First-principles data

Crystal & Case & Theory & Remark & Result \\
\hline
amorphous HfO₂ surface bearing 6.7 OH groups per nm² & reaction HfCl4 → HfCl3* + Cl* at a full inhibitor layer of benzoic acid (bound by PhCOOH + OH* → C7H5O2* + H2O; 5.0 per nm²), less one molecule per cell,, 1.19 nm² cell, gas at 10 Pa & transition-state theory on optB88-vdW//r²SCAN+rVV10 & not checked against measurements; from a constrained structure, not a true saddle; one patch of a glass that a learned potential made; the top may be a constrained point on the way into the layer; with estimated vibrations & base-10 logarithm of the unimolecular rate constant from the adsorbed state in s⁻¹ at 250 °C 4.3 \\
bare TiN(100) & reaction MoO2Cl2 → MoO2Cl* + Cl* at a full inhibitor layer of iodoethane (bound by EtI → C2H5* + I*; 1.7 per nm²), less one molecule per cell,, 1.78 nm² cell & optB88-vdW//r²SCAN+rVV10 & not checked against measurements; an unconfirmed saddle; its electronic state is in doubt & energy of the transition state with respect to the separated reactants -2.87 eV; activation barrier from the adsorbed state 1.23 eV; change in transition-state energy due to the inhibitor (inhibited − uninhibited, most favorable site on each) 0.61 eV \\